First-principles data

formula, symmetry, method, result
CdHg3S3Se, R3m, Stillinger-Weber (force field), C44 23.21 GPa; ν (Hill average) 0.316; longitudinal acoustic velocity (polycrystalline average) 3.677 km/s; transverse sound velocity vt of the polycrystalline aggregate 1.909 km/s; Debye temperature ΘD from the average sound velocity 215.3 K
cubic TiPdNiGa, F-43m, PBEsol, C44 73.40 GPa; ν (Hill average) 0.420
tetragonal TaNi2Si2, I4/mmm, MACE-MPA-0 (machine-learned potential), C44 71.45 GPa; ν (Hill average) 0.373; longitudinal acoustic velocity (polycrystalline average) 4.956 km/s; transverse sound velocity vt of the polycrystalline aggregate 2.229 km/s; Debye temperature ΘD from the average sound velocity 320.4 K
tetragonal Cs2AuI, P4/mmm, SevenNet-l3i5 (machine-learned potential), C44 3.35 GPa; ν (Hill average) 0.336; longitudinal acoustic velocity (polycrystalline average) 1.868 km/s; transverse sound velocity vt of the polycrystalline aggregate 0.928 km/s; Debye temperature ΘD from the average sound velocity 86.37 K
trigonal ZrSn2O6, P-31m, PET-OMAD-S (machine-learned potential), C44 121.8 GPa; ν (Hill average) 0.290; longitudinal acoustic velocity (polycrystalline average) 6.935 km/s; transverse sound velocity vt of the polycrystalline aggregate 3.768 km/s; Debye temperature ΘD from the average sound velocity 543.7 K
MgHg3S3Se, R3m, PBEsol, C44 13.62 GPa; ν (Hill average) 0.374; longitudinal acoustic velocity (polycrystalline average) 3.444 km/s; transverse sound velocity vt of the polycrystalline aggregate 1.544 km/s; Debye temperature ΘD from the average sound velocity 176.0 K
Ti6P, P-31m, PET-OMAD-S (machine-learned potential), C44 50.15 GPa; ν (Hill average) 0.328; longitudinal acoustic velocity (polycrystalline average) 6.099 km/s; transverse sound velocity vt of the polycrystalline aggregate 3.088 km/s; Debye temperature ΘD from the average sound velocity 399.6 K
rhombohedral MgZn6Se7, R3m, PET-OMat-S (machine-learned potential), C44 21.32 GPa; ν (Hill average) 0.298; longitudinal acoustic velocity (polycrystalline average) 4.274 km/s; transverse sound velocity vt of the polycrystalline aggregate 2.291 km/s; Debye temperature ΘD from the average sound velocity 263.8 K
tetragonal BaZnSnSi2, I-4m2, PET-MAD-S 1.6 (machine-learned potential), C44 19.79 GPa; ν (Hill average) 0.372; longitudinal acoustic velocity (polycrystalline average) 3.632 km/s; transverse sound velocity vt of the polycrystalline aggregate 1.641 km/s; Debye temperature ΘD from the average sound velocity 192.5 K
InGa2AlSb4, P3m1, LDA, C44 23.30 GPa; ν (Hill average) 0.270; empirical-model Hv 4.267 GPa; longitudinal acoustic velocity (polycrystalline average) 4.065 km/s; transverse sound velocity vt of the polycrystalline aggregate 2.282 km/s; Debye temperature ΘD from the average sound velocity 245.0 K
tetragonal TiAg2In4, P4/mmm, PET-MAD-S 1.6 (machine-learned potential), C44 25.86 GPa; ν (Hill average) 0.349; longitudinal acoustic velocity (polycrystalline average) 3.594 km/s; transverse sound velocity vt of the polycrystalline aggregate 1.730 km/s; Debye temperature ΘD from the average sound velocity 209.1 K
tetragonal Pd5Zn2Cu, I4/mmm, PBEsol, C44 109.4 GPa; ν (Hill average) 0.369
tetragonal CaNi3B, P4mm, SevenNet-l3i5 (machine-learned potential), C44 24.80 GPa; ν (Hill average) 0.387; longitudinal acoustic velocity (polycrystalline average) 5.683 km/s; transverse sound velocity vt of the polycrystalline aggregate 2.438 km/s; Debye temperature ΘD from the average sound velocity 352.4 K
rhombohedral ScAuTe2, R-3m, SevenNet-0 (machine-learned potential), C44 8.90 GPa; ν (Hill average) 0.358
rhombohedral ordered Mg0.5Zn0.5Se0.5Te0.5, R3m, SevenNet-l3i5 (machine-learned potential), C44 15.10 GPa; ν (Hill average) 0.323; longitudinal acoustic velocity (polycrystalline average) 3.965 km/s; transverse sound velocity vt of the polycrystalline aggregate 2.027 km/s; Debye temperature ΘD from the average sound velocity 221.3 K
tetragonal ZnPd5As, P4/mmm, MACE-MPA-0 (machine-learned potential), C44 62.27 GPa; ν (Hill average) 0.328; longitudinal acoustic velocity (polycrystalline average) 4.555 km/s; transverse sound velocity vt of the polycrystalline aggregate 2.304 km/s; Debye temperature ΘD from the average sound velocity 306.6 K